reduced-density amorphous InGaZnO₄ (ρ = 4.75 g cm⁻³), H atom (neighbours In at 1.92 Å (which has 4 O), In at 1.97 Å (4 O); nearest O at 2.69 and 2.72 Å) at an O vacancy holding one H (charge +1; as H on metal; the missing O was bonded to 3 In; nearest metals In at 2.2 Å, In at 2.2 Å, In at 3.0 Å, Zn at 3.2 Å and In at 3.7 Å) | r²SCAN (remark: such values missed their lab check, which had only other elements; a learned potential made the glass) | quadrupole coupling C_Q of ²H: 0.048 MHz | field-gradient asymmetry η: 0.29